crystal, space group, system, functional, remark, result
gas-phase dissociative ionization e⁻ + AlH(NMe2) → AlH⁺ + NMe2 + 2 e⁻, -, -, r2SCAN-D4//ωB97X-D3(BJ), not checked against measurements, thermochemical threshold energy at 0 K 10.63 eV
amorphous 2:1:1 indium-gallium-zinc oxide, -, "O atom (neighbours In at 2.13 Å (which has 5 O), In at 2.16 Å (5 O), Ga at 2.20 Å (5 O), In at 2.33 Å (5 O); 2.44 Å from the defect) at an O vacancy (charge +2; the missing O was bonded to 4 In; nearest metals In at 2.1 Å, In at 2.5 Å, In at 2.6 Å, In at 2.7 Å and Zn at 3.6 Å), broadening width 1 eV, energies corrected to reproduce the experimental peak in ZnO", LAK with a full core hole on r2SCAN geometries, such values missed their lab check; a learned potential made the glass, onset of the O K-edge absorption (where the cross-section reaches 0.25 Mb) 530.96 eV; centroid of the O K-edge absorption (over 528 to 548 eV) 538.17 eV; peak energy of the O K-edge absorption (1st of 3 peaks) 532.0 eV; peak energy of the O K-edge absorption (2nd of 3 peaks) 536.3 eV; peak energy of the O K-edge absorption (3rd of 3 peaks) 540.3 eV
amorphous 5:1:6 indium-gallium-zinc oxide, -, "Zn atom (bonded to 4 O; 3.40 Å from the defect) at an O vacancy holding two H (charge +2; as one H on metal and a hydroxyl; the missing O was bonded to 3 In; nearest metals In at 2.0 Å, In at 2.3 Å, In at 2.6 Å, In at 2.9 Å and In at 3.3 Å)", HSE06 on r2SCAN geometries, such values missed their lab check; a learned potential made the glass, quadrupole coupling C_Q of ⁶⁷Zn 23.9 MHz
amorphous SiO2 with 4.1 OH per nm², -, "reaction O-H* + (O)2WCl3* → (O)3WCl2* + HCl (later ligand exchange; following O-H* + WCl5 → O-WCl4* + HCl and then O-H* + O-WCl4* → (O)2WCl3* + HCl; the grafted W is bonded to two O of the surface), 1.45 nm² cell", r2SCAN+rVV10, may be largely strain; one patch of a glass that a learned potential made, zero-point correction to the reaction energy (to the separated products) -0.14 eV
gas-phase reaction B(NEtMe)3 → B(NHMe)(NEtMe)2 + C2H4, -, -, transition-state theory on ωB97M-V//PBE0-D3(BJ), not checked against measurements, log10 of the high-pressure rate constant in s⁻¹ (200 °C) -18.7; log10 of the high-pressure rate constant in s⁻¹ (300 °C) -13.1; log10 of the high-pressure rate constant in s⁻¹ (400 °C) -9.1
polar orthorhombic (Pca21) Hf0.5Zr0.5O2 with Y on 6.25% of the cation sites and compensating vacancies on 1.56% of the O sites, -, "(111) film at -2% biaxial strain, one quasi-random Hf15Zr15Y2O63 cell", r2SCAN+rVV10, -, effective coordination number of O 3.4; mean bond length of O 2.126 Å
clean (100) surface of Si₀.₅Ge₀.₅ with a p(2×2) arrangement of buckled dimers, -, "recoil ejection of Si from the surface, kick along the outward normal to the Si atom, which has 2 Si-Ge and 1 Si-Si bonds to the surface and lies 0.90 Å below the highest atom, 1.22 nm² cell at 0 K, one trajectory after a recoil of 6.718 eV", r2SCAN molecular dynamics, -, force pulling the Si back (at 88.49 fs) 0.56 eV/Å; force pulling the Si back (at 116.31 fs) 0.33 eV/Å; force pulling the Si back (at 156.06 fs) 0.21 eV/Å
CH₄* → CH₃* + H* on Rh(111) at a CH₃ precoverage of 7.9 nm⁻², -, supercell area of 1.01 nm², optB88-vdW//rev-vdW-DF2, "the same calculation in rev-vdW-DF2 missed its lab check on clean surfaces' barriers; the barrier may be too high, as the path starts above the reactants' lowest state; the layer rearranges into a higher form than its reference, and a lower one may exist; the search may have missed a lower arrangement of the layer", "activation barrier from the adsorbed reactant 1.53 eV; energy of the transition state relative to the gas-phase reactant 1.36 eV; energy of the transition state less that on the clean surface, both relative to the gas 0.83 eV"
the gas-phase dissociative electron attachment e⁻ + BCl2(OiPr) → BCl(OiPr)⁻ (as loosely held pieces) + Cl, -, -, ωB97M-V//ωB97X-D3(BJ), not checked against measurements, thermochemical threshold energy at 0 K 3.92 eV
pair of neutral Pt and Au atoms in vacuum, -, "lowest-energy electronic solution found, vs. two non-interacting atoms", scalar-relativistic LDA, "not checked against measurements; lacks spin-orbit coupling, which matters here", interaction energy (1.2 Å apart) 135.7 eV; interaction energy (1.3 Å apart) 86.13 eV; interaction energy (1.4 Å apart) 53.74 eV; interaction energy (1.5 Å apart) 32.85 eV; interaction energy (1.6 Å apart) 19.35 eV; interaction energy (1.8 Å apart) 4.990 eV
aqueous cleavage of the Si-O bond of Si(OH)3-OCH3 (a cluster model of deposited SiO2) by HF2⁻, -, "3 additional explicit water molecules, 1 M etchant, associative mechanism", ωB97M-V/SMD//B3LYP-D4, this method missed its lab check; the change with temperature is unreliable, "Gibbs energy barrier at 80 °C (largest rise from the reactants or any minimum reached first) 67.1 kJ/mol; log10 of the Eyring rate per bond in s⁻¹ (80 °C, 1 mol/L of etchant) 2.9"
(0001)-oriented β-Si₃N₄ with 6.0 NH₂ and 6.0 NH surface species per nm², -, "loss peak (mostly the N-H stretch of weakly hydrogen-bonded NH bonded to two Si) in the infrared difference spectrum (after less before, reacting groups only, field normal to the surface, 20 cm-1 line width) of the step N-H* + SiH3(NiPr2) → N-SiH3* + HNiPr2, 1.5 nm² surface cell", r2SCAN+rVV10, not checked against measurements; the product may have lower forms, "infrared intensity lost (per cell, as that of one line of the same height) 1.9 km/mol"
CH₂NH₂ dissociation into CH₂ and NH₂ on the Si-terminated (011) surface of MnP-type RhSi (lattice axes b < a < c), -, -, harmonic transition-state theory on optB88-vdW//rev-vdW-DF2, the same calculation in rev-vdW-DF2 missed its lab check on barriers, "log10 of the forward rate constant in s⁻¹ (200 °C) 5.2; log10 of the forward rate constant in s⁻¹ (300 °C) 6.6; log10 of the forward rate constant in s⁻¹ (400 °C) 7.6; log10 of the backward rate constant in s⁻¹ (300 °C, per site at unit coverages) 0.7"
SiO₂ on InGaZnO₄ (both amorphous), -, Zn atom (bonded to 4 O at 1.96 to 2.08 Å; 4.4 Å from the defect's centre; 4.1 Å into the amorphous InGaZnO4 from the interface) at a Ga vacancy with added H (charge +1; spin moment 1 μB; 2.8 Å into the amorphous InGaZnO4 from the interface) in a stack, r2SCAN ΔSCF on HSE06 geometries, atoms' shifts narrowly missed their lab check; one small model of the interface; the mean of any spin-split line; includes a wider rearrangement of the stack, core-level Zn 2p binding-energy shift (relative to the same atom without the defect) 0.21 eV
gas-phase dissociative electron attachment e⁻ + TiCpH → TiH⁻ + Cp, -, -, ωB97M-V//ωB97X-D3(BJ), not checked against measurements, thermochemical threshold energy at 0 K 3.70 eV
amorphous TiO2 with 4.1 OH per nm², -, "reaction O-H* + Ru(dmbd)(CO)3 → O-Ru(CO)3(dmbd·H)* (Ru(dmbd)(CO)3 = tricarbonyl(2,3-dimethylbutadiene)ruthenium), 1.46 nm² cell", HSE06-D3(BJ)//r2SCAN+rVV10, r2SCAN+rVV10 missed its lab check on barriers; a lower path may exist; one patch of a glass that a learned potential made, activation barrier (from the adsorbed state) 0.85 eV; transition-state energy (relative to the separated reactants) -0.35 eV
wurtzite ZnO, P63mc, "Cu on Zn's site next to N on O's site, charge +2, spin 1, about Cs symmetry, nucleus: Zn with 4 O at 1.92 to 2.11 Å, 2.72 Å from the atom with the most spin, mean of 2 alike", hybrid DFT (HSE06), -, quadrupole coupling eQVzz/h of ⁶⁷Zn 32.1 MHz; field-gradient asymmetry η 0.18; net spin on the atom (in its Voronoi cell) 0.009 electrons; net s spin on the atom (in its PAW sphere) 0.001 electrons; net p spin on the atom (in its PAW sphere) 0.003 electrons; net d spin on the atom (in its PAW sphere) 0.004 electrons
baddeleyite (ZrO₂), -, "boron interstitial, in the most stable geometry along its diffusion pathway", DFT (PBEsol), a rival form or path lies close; not checked against measurements, "relaxation volume (charge +3, Fermi level at the valence band top) 3.3 Å³; relaxation volume (charge +3, Fermi level at the conduction band bottom) 6.2 Å³"
amorphous MoO₃ with 4.1 × 10¹⁴ OH/cm² (model of Mo native oxide), -, "reaction RuO4 → RuO4 (which only trades O with the surface, and is left with no bond to it), surface cell area 1.46 nm²", rev-vdW-DF2//r2SCAN+rVV10, "r2SCAN+rVV10 missed its lab check on barriers; from a constrained structure, not a true saddle; one patch of a glass that a learned potential made", activation barrier (from the adsorbed state) 0.97 eV; transition-state energy (relative to the separated reactants) 0.62 eV
amorphous Al₂O₃ with 7.2 OH/nm², -, "reaction C6H5S* + H* → PhSH at a full inhibitor layer of benzenethiol (bound by PhSH + OH* → C6H5S* + H2O; 2.7 per nm²), surface cell area 1.11 nm²", transition-state theory on optB88-vdW//r2SCAN+rVV10, r2SCAN+rVV10 missed its lab check on layers' densities and losses; one patch of a glass that a learned potential made; other bonds change too; the reference surface relaxed to a lower form; the slab has a lower form, Arrhenius activation energy of desorption of the gaseous product (250 °C) 0.83 eV; log10 of the rate constant of desorption of the gaseous product in s⁻¹ (250 °C) 9.4
monolayer Cl-terminated Si(111) (one Cl per top Si atom) after uptake of a further 3.5 Cl atoms per nm², -, "removal of one surface atom as SiCl2(g), 1.15 nm² supercell", r2SCAN+rVV10, "not checked against measurements; a rebuilt layer, which a real surface needn't reach; an upper bound", "removal energy (at the easiest site found, with any ligands taken from the surface) 1.83 eV"
wurtzite GaN, -, "cobalt interstitial, charge +2, spin 3/2, about C3v symmetry, nucleus: Ga with 4 N at 1.90 to 2.02 Å and 1 Co at 2.58 Å, 2.58 Å from the atom with the most spin, mean of 3 alike", hybrid DFT (HSE06), the isotropic part lacks core polarization, principal ⁶⁹Ga hyperfine value (smallest in size) -4.07 MHz; principal ⁶⁹Ga hyperfine value (middle in size) -5.55 MHz; principal ⁶⁹Ga hyperfine value (largest in size) -6.67 MHz
non-crystalline In-Ga oxide of metal composition In:Ga = 1:1, -, "In atom (bonded to 4 O; to 6 O without the defect; 3.62 Å from the defect) at interstitial H (charge -1; as a hydroxyl; nearest metals Ga at 2.4 Å, In at 2.6 Å, In at 2.7 Å, Ga at 2.8 Å and Ga at 2.9 Å)", HSE06 on r2SCAN geometries, "such values missed their lab check, which had only other elements; a learned potential made the glass; the structure isn't a minimum in HSE06; metals trap two of the electrons, and in HSE06 such forms are almost never as stable as charge +1; includes a lasting rearrangement of the glass", quadrupole coupling C_Q of ¹¹⁵In -245 MHz
bare Cu(111) surface, -, "reaction Hf(NMe2)4 → C8H23HfN4* + H* (by C-H scission; Hf(NMe2)4 = tetrakis(dimethylamido)hafnium) at a full inhibitor layer of butylamine (bound by BuNH2 → C4H10N* + ½ H2; 6.1 per nm²), A = 1.48 nm², P = 10 Pa", transition-state theory on r2SCAN+rVV10, "not checked against measurements; a surface atom is drawn up, over an unknown barrier; from a constrained structure, not a true saddle; with estimated vibrations", log10 of the prefactor of the reaction from the adsorbed state in s⁻¹ (250 °C) 9.9; log10 of the rate constant of the reaction from the adsorbed state in s⁻¹ (250 °C) -31.5
cubic AlSb, F4̄3m, "beryllium replacing aluminum at the intrinsic stacking fault on the (111) plane, charge state -1", r2SCAN (VASP), -, Bader charge of Be (on the site nearest the fault plane) 1.4 e; shortest Be-Sb distance (on the site nearest the fault plane) 2.502 Å; displacement of Be off its site (on the site nearest the fault plane) 0.00 Å; Bader charge of Be (far from the fault) 1.4 e; shortest Be-Sb distance (far from the fault) 2.499 Å; displacement of Be off its site (far from the fault) 0.00 Å
gas-phase ligand exchange Rh(CH2CHCHCH2)Cp + AlH3 → RhH(CH2CHCHCH2) + AlH2Cp, -, -, ωB97M-V//ωB97X-D3(BJ), -, Eckart tunneling factor at the highest transition state (100 °C) 1; Eckart tunneling factor at the highest transition state (200 °C) 1; Eckart tunneling factor at the highest transition state (300 °C) 1; Eckart tunneling factor at the highest transition state (400 °C) 1
wurtzite GaN(0001) film sandwiched between Si-terminated NiSi₂(111) electrodes under short-circuit conditions, -, "8 cation planes thick, fluorite-type NiSi2 strained to fit the film, abrupt single-domain model, planes counted from the interface that the polarization points away from", r2SCAN+rVV10, not checked against measurements, density of states at the Fermi level in cation plane 1 0.015 per eV per cation; density of states at the Fermi level in cation plane 2 0.0026 per eV per cation; density of states at the Fermi level in cation plane 3 0.00044 per eV per cation; density of states at the Fermi level in cation plane 4 0.00012 per eV per cation; density of states at the Fermi level in cation plane 5 0.00019 per eV per cation; density of states at the Fermi level in cation plane 6 0.00094 per eV per cation
"TiN (100), bare", -, "inhibitor layer of imidazole (bound by imidazole → C3H3N2* + ½ H2), surface cell area 1.78 nm²", RPBE//r2SCAN+rVV10, r2SCAN+rVV10 missed its lab check on layers' densities and losses, saturation coverage (until sites run out or further molecules gain over 0.6 eV less than the first) 3.9 molecules per nm²
the reaction Ta(NH2)Br4* → TaBr4* + NH2* on N-terminated ε-TaN(10-11), -, -, harmonic transition-state theory on r2SCAN+rVV10//rev-vdW-DF2, "the same calculation in rev-vdW-DF2 missed its lab check on barriers; only an estimate, as no saddle converged; a reactant or product has no intact minimum", "log10 of the backward rate constant in s⁻¹ (300 °C, per site at unit coverages) -4.3"
monoclinic HfO₂, -, "native hafnium interstitial, total spin moment of 0 μB in the 0 charge state and 1 μB in the -1 charge state", HISS, a lower electronic state was found; the host also self-traps holes; such values missed their lab check, vertical emission energy if radiative (hole capture at charge -1) 5.16 eV
the gas-phase reaction W(NEtMe)6 → WH(NEtMe)5 + MeN=CHMe, -, -, PBE0-D3(BJ), not checked against measurements, activation enthalpy at 298 K (one step) 241.4 kJ/mol; activation entropy at 298 K and 1 bar (one step) -11 J/(mol K)
Ru, Fm-3m, slip by 1/2[1-10] on (111), RPBE on r2SCAN geometries, not checked against measurements, unstable stacking fault energy (relaxed only along the normal) 1097 mJ/m²